DFT results

copper [Fm$\bar{3}$m], ordered Pb-for-Cu substitution (1 per 16 Cu sites), neutral Im-3m Cu$_{15}$Pb cell, [110] uniaxial tensile loading, all other stresses relaxed to zero / r²SCAN / length of the most stretched Cu–Cu bond at 7.5% tensile strain 2.748 Å / length of the most stretched Cu–Cu bond at 10% tensile strain 2.844 Å